{"compound": "AgRhS2", "space_group": "R-3m, #166", "method": "GGA-PBEsol", "remark": "without LO-TO splitting", "maximum zone-center phonon frequency (no LO-TO splitting) [1/cm]": 405}
{"compound": "TiV2C", "space_group": "Cmcm, #63", "method": "GGA-PBEsol", "bulk modulus [GPa]": 230}
{"compound": "TiW2Al2", "space_group": "P4/mbm, #127", "method": "HSEsol+SOC", "mean atomic volume [Å³/atom]": 15.0}
{"compound": "BaCaSe2", "space_group": "P63/mmc", "system": "on the lattice of BaCaS2", "method": "r²SCAN", "average nearest-neighbor distance [angstrom]": 2.963, "average Se-site bond length (6 nearest neighbors) [angstrom]": 3.026}